Relaxed structures from a DFT study of one added water molecule (whole or as two hydroxyls) in amorphous In-Ga oxide (In:Ga = 3:1)

They can include metastable forms and reference structures, such as a clean host or a free molecule. Learned potentials proposed many of the starting structures, and made any amorphous part.

A periodic cell (Ga18H2In54O109), relaxed in r2SCAN:
183
Lattice="13.272 0 0 0 13.272 0 0 0 13.272" pbc="T T T"
O 8.626 2.061 0.038
O 8.686 7.388 0.072
O 5.908 2.411 0.202
O 5.207 12.926 0.244
O 8.635 4.815 0.346
O 8.972 9.925 0.275
O 3.752 5.215 0.374
O 3.339 2.338 0.49
O 1.228 7.002 0.472
O 11.456 2.775 0.611
O 3.522 10.436 0.744
O 5.916 7.334 0.806
Ga 12.608 10.713 0.957
In 9.465 11.809 1.014
In 12.238 0.728 1.084
Ga 7.425 6.182 1.115
In 7.003 0.841 1.315
O 11.335 5.724 1.271
In 12.599 7.469 1.257
O 6.252 10.489 1.326
O 0.229 12.24 1.301
In 12.85 4.147 1.365
In 4.759 3.703 1.52
Ga 9.05 8.678 1.64
In 9.683 2.921 1.695
O 1.62 4.029 1.765
In 4.225 12.114 1.934
O 6.479 4.78 1.998
In 2.407 6.003 2.045
In 4.912 8.969 1.961
O 13.264 9.323 2.047
O 11.069 10.972 1.961
In 2.127 1.911 2.116
O 10.745 8.091 2.288
O 8.404 6.971 2.586
O 3.184 7.932 2.605
O 8.261 12.516 2.58
Ga 10.182 6.17 2.725
O 0.265 1.218 2.783
O 10.681 1.22 2.751
O 7.964 2.13 2.775
O 5.737 0.098 2.885
O 2.756 13.233 2.916
O 9.4 4.497 3.066
O 0.506 6.623 3.078
O 3.911 2.698 3.154
O 8.247 9.484 3.176
O 12.184 3.769 3.254
In 6.864 11.139 3.359
In 0.86 12.446 3.357
O 3.899 5.355 3.483
O 4.735 10.787 3.528
In 11.517 9.821 3.587
In 7.47 4.039 3.695
O 5.873 8.035 3.69
In 1.459 8.567 3.681
In 9.044 0.553 4.032
Ga 7.658 7.922 4.144
O 1.794 10.6 4.13
In 12.13 1.943 4.242
In 5.133 1.393 4.379
O 12.5 11.666 4.446
In 12.95 5.185 4.473
O 10.901 6.188 4.476
Ga 3.631 3.94 4.699
In 4.432 6.986 4.72
O 5.963 3.317 4.931
O 1.641 4.34 4.942
O 13.019 8.987 4.963
O 10.328 9.203 5.139
O 9.599 11.831 5.09
O 7.916 6.04 5.158
In 3.467 11.492 5.172
O 7.46 1.006 5.334
O 2.573 7.667 5.449
O 10.697 0.879 5.464
O 0.279 0.982 5.529
Ga 9.635 5.261 5.563
O 7.059 11.063 5.612
O 3.365 2.328 5.663
O 9.165 3.512 5.72
Ga 11.243 12.355 5.672
O 4.676 13.144 5.813
O 7.873 8.608 5.897
Ga 8.932 10.238 5.869
Ga 0.442 10.539 5.896
O 12.227 3.476 5.998
In 11.505 7.731 5.968
O 3.956 5.172 6.22
In 1.216 2.687 6.26
O 13.101 6.328 6.273
O 1.646 11.941 6.275
O 4.209 10.055 6.448
In 1.933 5.843 6.501
In 7.346 2.829 6.647
O 5.514 7.396 6.558
In 6.665 12.886 6.6
Ga 7.101 6.459 6.839
In 6.144 9.43 6.814
O 12.162 11.332 6.976
In 10.608 2.247 7.093
O 10.387 6.067 7.077
In 2.964 8.76 7.391
In 3.934 1.358 7.493
O 6.644 4.7 7.473
O 1.014 9.531 7.479
In 0.461 13.213 7.485
O 6.038 1.496 7.713
In 12.305 4.915 7.726
O 9.325 10.482 7.709
O 1.085 4.258 7.769
Ga 4.816 4.701 7.844
O 11.354 8.517 7.91
O 11.82 0.693 8.027
O 1.831 1.487 7.97
O 8.749 2.111 8.127
O 1.994 7.006 8.2
Ga 11.154 10.347 8.263
O 7.862 7.07 8.398
O 3.912 3.261 8.47
H 1.248 11.018 8.486
O 11.062 3.586 8.612
O 7.197 12.539 8.57
O 3.844 12.767 8.592
In 0.171 8.052 8.778
O 6.055 10.104 8.804
H 2.95 12.424 8.79
In 9.937 7.101 8.955
O 1.151 11.821 9.053
O 4.902 5.869 9.28
O 12.221 6.369 9.316
In 2.018 3.237 9.417
O 3.731 8.641 9.366
In 7.368 1.291 9.521
In 8.69 11.416 9.541
O 10.801 11.484 9.691
In 5.426 11.997 9.657
In 11.233 0.28 9.945
O 12.497 9.517 9.947
In 3.081 6.689 10.02
In 9.704 3.694 10.095
In 6.878 6.069 10.056
Ga 5.28 9.109 10.188
O 0.32 2.382 10.353
O 8.981 0.102 10.485
O 7.733 3.145 10.541
O 9.012 5.772 10.49
O 9.88 8.579 10.599
O 2.035 4.972 10.718
O 1.108 7.568 10.746
O 5.851 0.459 10.781
In 0.181 11.109 10.858
O 6.486 7.977 10.984
O 10.59 1.921 11.129
O 7.584 10.669 11.12
O 2.962 2.328 11.178
In 13.162 5.898 11.196
O 12.889 13.024 11.155
O 4.862 10.696 11.32
O 11.248 4.645 11.394
Ga 11.504 8.914 11.417
In 1.336 0.886 11.5
O 1.844 10.258 11.771
In 12.302 2.866 11.905
O 3.821 7.527 11.897
In 8.206 8.816 11.86
O 2.939 12.909 11.914
O 6.2 5.32 11.978
Ga 9.354 0.748 12.223
In 4.466 1.193 12.229
Ga 3.312 11.185 12.345
O 11.821 7.338 12.37
In 7.33 3.584 12.519
In 2.003 8.369 12.484
O 12.273 10.19 12.514
In 2.32 3.866 12.616
In 10.09 5.945 12.551
O 0.301 4.495 12.683
In 6.494 11.434 12.74
Ga 4.965 6.429 12.793
O 7.985 12.842 13.137
O 0.522 1.731 13.236
O 10.687 13.139 13.211

A periodic cell (Ga18H2In54O109), relaxed in HSE06:
183
Lattice="13.272 0 0 0 13.272 0 0 0 13.272" pbc="T T T"
O 8.64 2.085 0.022
O 8.695 7.417 0.078
O 5.909 2.413 0.181
O 5.215 12.912 0.216
O 8.59 4.856 0.297
O 8.954 9.945 0.289
O 3.748 5.196 0.389
O 3.336 2.337 0.492
O 1.224 7.025 0.492
O 11.477 2.77 0.629
O 5.904 7.305 0.807
O 3.553 10.472 0.758
Ga 12.576 10.696 0.962
In 9.454 11.817 1.034
In 12.242 0.72 1.101
Ga 7.414 6.172 1.131
In 6.997 0.854 1.304
O 11.347 5.726 1.282
In 12.6 7.465 1.277
O 6.259 10.465 1.326
O 0.196 12.22 1.301
In 12.847 4.158 1.372
In 4.757 3.68 1.514
Ga 9.052 8.674 1.636
In 9.705 2.872 1.695
O 1.605 4.037 1.765
In 4.248 12.142 1.934
O 6.47 4.75 2.008
In 4.903 8.971 1.958
O 11.041 10.945 1.969
In 2.111 1.915 2.106
In 2.4 6.01 2.05
O 13.238 9.319 2.065
O 10.738 8.079 2.292
O 8.396 6.956 2.587
O 3.169 7.95 2.59
O 8.23 12.496 2.593
Ga 10.174 6.161 2.726
O 5.692 0.202 2.838
O 0.271 1.192 2.794
O 10.695 1.2 2.766
O 7.999 2.095 2.755
O 2.742 13.237 2.867
O 9.396 4.478 3
O 0.508 6.624 3.092
O 3.866 2.739 3.156
O 8.246 9.456 3.179
O 12.219 3.753 3.268
In 0.877 12.408 3.313
In 6.879 11.09 3.363
O 3.857 5.392 3.512
O 4.762 10.835 3.531
In 11.52 9.81 3.594
In 7.5 3.984 3.67
O 5.857 8.042 3.691
In 1.462 8.569 3.69
In 9.05 0.524 4.032
O 1.819 10.6 4.119
Ga 7.644 7.906 4.153
In 12.145 1.933 4.25
In 5.081 1.42 4.372
O 12.522 11.66 4.433
In 12.935 5.187 4.481
O 10.887 6.176 4.479
Ga 3.569 3.966 4.697
In 4.425 6.998 4.736
O 6.003 3.284 4.901
O 1.614 4.348 4.974
O 13.028 8.992 4.971
O 9.62 11.815 5.062
O 7.925 6.081 5.173
O 10.348 9.205 5.155
In 3.472 11.489 5.181
O 7.501 0.988 5.338
O 10.713 0.869 5.467
O 2.572 7.67 5.461
O 0.275 1.016 5.565
Ga 9.622 5.285 5.591
O 7.055 11.086 5.613
Ga 11.259 12.348 5.642
O 3.364 2.349 5.669
O 9.146 3.543 5.696
O 4.668 13.156 5.792
O 7.86 8.648 5.884
Ga 8.934 10.244 5.863
Ga 0.437 10.541 5.904
O 12.208 3.48 6.02
In 11.509 7.734 5.982
O 3.931 5.175 6.232
In 1.208 2.702 6.289
O 13.088 6.321 6.275
O 1.639 11.938 6.268
O 4.2 10.038 6.438
In 1.919 5.855 6.515
O 5.526 7.407 6.547
In 7.353 2.812 6.618
In 6.657 12.905 6.59
Ga 7.081 6.439 6.845
In 6.141 9.446 6.805
O 12.155 11.337 6.962
In 10.612 2.229 7.102
O 10.393 6.096 7.086
O 6.625 4.679 7.431
In 2.955 8.769 7.404
In 3.935 1.373 7.493
O 1.011 9.527 7.489
In 0.473 13.221 7.485
O 6.031 1.501 7.693
In 12.295 4.91 7.73
O 9.315 10.502 7.701
O 1.073 4.263 7.788
Ga 4.812 4.69 7.839
O 11.356 8.527 7.925
O 1.838 1.492 7.973
O 11.845 0.709 8.057
O 8.738 2.056 8.066
O 1.989 7.017 8.206
Ga 11.135 10.36 8.239
O 7.866 7.037 8.396
O 3.901 3.262 8.477
H 1.238 11.018 8.473
O 11.003 3.615 8.593
O 7.191 12.549 8.563
O 3.853 12.773 8.577
In 0.168 8.052 8.792
O 6.035 10.127 8.788
H 2.963 12.433 8.777
In 9.932 7.1 8.963
O 1.151 11.814 9.043
O 4.915 5.869 9.264
O 12.231 6.359 9.321
In 2.019 3.235 9.43
O 3.747 8.623 9.363
In 7.383 1.297 9.499
In 8.687 11.445 9.535
O 10.79 11.481 9.673
In 5.428 12.022 9.656
In 11.255 0.261 9.957
In 3.095 6.674 10.008
O 12.523 9.511 9.971
In 9.736 3.707 10.141
In 6.875 6.105 10.068
Ga 5.289 9.131 10.175
O 0.336 2.386 10.382
O 8.992 0.114 10.487
O 7.784 3.12 10.543
O 9.018 5.78 10.495
O 9.895 8.562 10.614
O 5.842 0.494 10.748
O 2.056 4.965 10.72
O 1.108 7.539 10.746
In 0.22 11.091 10.863
O 6.508 8.012 10.971
O 10.627 1.906 11.133
O 7.604 10.685 11.123
O 12.915 12.996 11.143
O 2.959 2.322 11.193
In 13.156 5.889 11.203
O 4.875 10.711 11.31
O 11.245 4.639 11.431
Ga 11.521 8.903 11.421
In 1.337 0.881 11.515
O 1.867 10.239 11.793
In 12.316 2.859 11.926
O 6.168 5.303 11.937
O 3.811 7.489 11.895
In 8.227 8.837 11.861
O 2.937 12.904 11.909
Ga 9.361 0.755 12.225
In 4.466 1.184 12.22
O 11.826 7.328 12.376
Ga 3.33 11.187 12.354
In 7.323 3.587 12.497
In 2.002 8.338 12.461
O 12.281 10.181 12.517
In 2.328 3.865 12.612
In 10.078 5.965 12.553
O 0.312 4.489 12.682
Ga 4.955 6.4 12.798
In 6.513 11.425 12.755
O 0.512 1.706 13.241
O 7.984 12.857 13.153
O 10.674 13.149 13.244
